Rb₂Cd₂InCl₇ (space group I4/mmm) / r2SCAN+rVV10 / heat of formation -1.65 eV/atom
Sb₄Te₃ (space group R3̄m) / r2SCAN+rVV10 / heat of formation -0.09 eV/atom
Mg3Cu4Ga4 (space group Immm) / r2SCAN meta-GGA / heat of formation -0.11 eV/atom
Y₈PdS₃ (space group P6₃mc) / r2SCAN+rVV10 / heat of formation -1.22 eV/atom
NH₄WCl₆ (space group C2/c) / r2SCAN+U+rVV10 / heat of formation -0.85 eV/atom
CsTcF5 (space group Pmc21) / r2SCAN meta-GGA / heat of formation -2.73 eV/atom
TaMo2 (space group I4/mmm) / r2SCAN meta-GGA / heat of formation -0.18 eV/atom
La₂₁Fe₈Sn₇C₁₂ (space group Fm3̄m) / r2SCAN meta-GGA / heat of formation -0.50 eV/atom